Computed values

1. amorphous In-Ga-Zn oxide (In:Ga:Zn = 1:4:1), O atom (neighbours Ga at 1.89 Å (which has 4 O), Ga at 1.98 Å (4 O), Ga at 1.98 Å (4 O), In at 2.57 Å (5 O); 2.51 Å from the defect) at an O vacancy (charge +2; the missing O was bonded to 2 In and 1 Ga; nearest metals Ga at 2.2 Å, In at 2.5 Å, In at 2.6 Å, Ga at 3.1 Å and In at 3.4 Å): r²SCAN (remark: not checked against measurements; a learned potential made the glass; without the cell's charged background, about 0.2 eV higher per unit of positive charge; with the core hole its sign may differ) O 1s binding energy shift in the initial-state approximation, relative to the O mean in the pristine film 1.39 eV, ΔEB(O 1s, initial state) with respect to the same site in the defect-free cell 0.86 eV
2. InGaZnO₄ in the amorphous state, O atom (bonded to 2 In and 2 Zn; 2.78 Å from the defect) at interstitial H (charge +1; as a hydroxyl; nearest metals Zn at 2.2 Å, In at 2.5 Å, In at 2.6 Å, Ga at 2.6 Å and In at 2.7 Å): r²SCAN (remark: not checked against measurements; a learned potential made the glass; without the cell's charged background, about 0.2 eV higher per unit of positive charge; with the core hole its sign may differ) O 1s binding energy shift in the initial-state approximation, relative to the O mean in the pristine film -0.26 eV, ΔEB(O 1s, initial state) with respect to the same site in the defect-free cell 0.20 eV
3. amorphous In-Ga-Zn oxide (In:Ga:Zn = 5:1:3), O atom (bonded to 2 In and 1 Zn; to 3 In and 1 Zn without the defect; 3.30 Å from the defect) at an O vacancy (charge +2; the missing O was bonded to 3 In and 1 Zn; nearest metals Zn at 2.1 Å, In at 2.5 Å, In at 2.8 Å, In at 2.9 Å and Zn at 3.2 Å): r²SCAN (remark: not checked against measurements; a learned potential made the glass; includes a lasting rearrangement of the glass; without the cell's charged background, about 0.2 eV higher per unit of positive charge; with the core hole its sign may differ) O 1s binding energy shift in the initial-state approximation, relative to the O mean in the pristine film -0.66 eV, ΔEB(O 1s, initial state) with respect to the same site in the defect-free cell -0.26 eV
4. amorphous In-Ga-O with In:Ga = 1:1, O atom (neighbours In at 2.11 Å (which has 4 O), In at 2.11 Å (6 O), In at 2.12 Å (6 O); 2.83 Å from the defect) at an O vacancy holding one H (charge -1; as H on metal; the missing O was bonded to 2 In and 1 Ga; nearest metals In at 1.8 Å, In at 2.1 Å, Ga at 2.1 Å, In at 3.7 Å and Ga at 3.7 Å): r²SCAN (remark: not checked against measurements; a learned potential made the glass; metals trap two of the electrons, and in HSE06 such forms are almost never as stable as charge +1; without the cell's charged background, about 0.2 eV higher per unit of positive charge; with the core hole its sign may differ) O 1s binding energy shift in the initial-state approximation, relative to the O mean in the pristine film -0.41 eV, ΔEB(O 1s, initial state) with respect to the same site in the defect-free cell -0.56 eV
5. amorphous In-Zn oxide (In:Zn = 1:3), O atom (bonded to 1 In and 3 Zn; 3.36 Å from the defect) at an O vacancy (charge +2; the missing O was bonded to 3 In and 1 Zn; nearest metals In at 2.0 Å, In at 2.2 Å, In at 2.6 Å, Zn at 2.8 Å and Zn at 2.9 Å): r²SCAN (remark: not checked against measurements; a learned potential made the glass; includes a lasting rearrangement of the glass; without the cell's charged background, about 0.2 eV higher per unit of positive charge; with the core hole its sign may differ) O 1s binding energy shift in the initial-state approximation, relative to the O mean in the pristine film -0.12 eV, ΔEB(O 1s, initial state) with respect to the same site in the defect-free cell 0.24 eV
6. amorphous indium gallium zinc oxide with an atomic ratio of In:Ga:Zn = 1:1:2, O atom (bonded to 3 In and 1 Ga; 3.90 Å from the defect) at an O vacancy holding two H (charge 0; as two H on metals; the missing O was bonded to 2 In and 2 Zn; nearest metals Zn at 1.8 Å, In at 2.2 Å, In at 2.4 Å, Zn at 3.0 Å and Ga at 3.4 Å): r²SCAN (remark: not checked against measurements; a learned potential made the glass; with the core hole its sign may differ) O 1s binding energy shift in the initial-state approximation, relative to the O mean in the pristine film 0.72 eV, ΔEB(O 1s, initial state) with respect to the same site in the defect-free cell 0.16 eV
7. amorphous indium gallium zinc oxide with an atomic ratio of In:Ga:Zn = 2:1:1, O atom (bonded to 3 In and 1 Ga; 3.65 Å from the defect) at an O vacancy holding one H (charge +1; as H on metal; the missing O was bonded to 2 In and 1 Ga; nearest metals In at 2.1 Å, In at 2.1 Å, Ga at 2.8 Å, Zn at 3.7 Å and Ga at 3.9 Å): r²SCAN (remark: not checked against measurements; a learned potential made the glass; includes a lasting rearrangement of the glass; without the cell's charged background, about 0.2 eV higher per unit of positive charge; with the core hole its sign may differ) O 1s binding energy shift in the initial-state approximation, relative to the O mean in the pristine film -0.21 eV, ΔEB(O 1s, initial state) with respect to the same site in the defect-free cell 0.14 eV
8. amorphous indium gallium zinc oxide with an atomic ratio of In:Ga:Zn = 4:1:1, O atom (bonded to 1 In, 1 Ga and 2 Zn; 2.56 Å from the defect) at an O vacancy (charge 0; the missing O was bonded to 3 In and 1 Zn; nearest metals In at 1.9 Å, In at 2.0 Å, In at 2.4 Å, Zn at 2.7 Å and Ga at 3.6 Å): r²SCAN (remark: not checked against measurements; a learned potential made the glass; it may ionize in a larger cell; with the core hole its sign may differ) O 1s binding energy shift in the initial-state approximation, relative to the O mean in the pristine film -0.01 eV, ΔEB(O 1s, initial state) with respect to the same site in the defect-free cell 0.32 eV
9. In₂O₃ in the amorphous state, O atom (bonded to 3 In; to 4 In without the defect; 1.50 Å from the defect) at an O vacancy (charge +2; the missing O was bonded to 3 In; nearest metals In at 2.1 Å, In at 2.1 Å, In at 2.3 Å, In at 3.5 Å and In at 3.6 Å): r²SCAN (remark: not checked against measurements; a learned potential made the glass; includes a lasting rearrangement of the glass; without the cell's charged background, about 0.2 eV higher per unit of positive charge; with the core hole its sign may differ) O 1s binding energy shift in the initial-state approximation, relative to the O mean in the pristine film 0.20 eV, ΔEB(O 1s, initial state) with respect to the same site in the defect-free cell 0.08 eV
10. amorphous indium gallium zinc oxide with an atomic ratio of In:Ga:Zn = 1:1:4, O atom (bonded to 1 Ga and 3 Zn; 3.28 Å from the defect) at an O vacancy (charge +2; the missing O was bonded to 2 In, 1 Ga and 1 Zn; nearest metals In at 1.9 Å, Zn at 2.0 Å, Ga at 2.4 Å, In at 2.6 Å and Zn at 3.2 Å): r²SCAN (remark: not checked against measurements; a learned potential made the glass; without the cell's charged background, about 0.2 eV higher per unit of positive charge; with the core hole its sign may differ) O 1s binding energy shift in the initial-state approximation, relative to the O mean in the pristine film -0.30 eV, ΔEB(O 1s, initial state) with respect to the same site in the defect-free cell -0.34 eV
11. amorphous In-Ga-Zn oxide (In:Ga:Zn = 10:1:1), O atom (bonded to 2 In and 1 Zn; 3.11 Å from the defect) at interstitial H (charge +1; as a hydroxyl; nearest metals In at 2.5 Å, In at 2.7 Å, Zn at 2.7 Å, In at 2.9 Å and In at 3.1 Å): r²SCAN (remark: not checked against measurements; a learned potential made the glass; without the cell's charged background, about 0.2 eV higher per unit of positive charge; with the core hole its sign may differ) O 1s binding energy shift in the initial-state approximation, relative to the O mean in the pristine film 0.03 eV, ΔEB(O 1s, initial state) with respect to the same site in the defect-free cell 0.50 eV
12. amorphous indium gallium zinc oxide with an atomic ratio of In:Ga:Zn = 3:2:1, O atom (bonded to 2 In and 1 Ga; 3.05 Å from the defect) at an O vacancy (charge 0; the missing O was bonded to 3 In and 1 Ga; nearest metals Ga at 1.4 Å, In at 1.8 Å, In at 2.3 Å, In at 2.9 Å and Ga at 3.7 Å): r²SCAN (remark: not checked against measurements; a learned potential made the glass; the structure isn't a minimum in HSE06; with the core hole its sign may differ) O 1s binding energy shift in the initial-state approximation, relative to the O mean in the pristine film -0.53 eV, ΔEB(O 1s, initial state) with respect to the same site in the defect-free cell -0.25 eV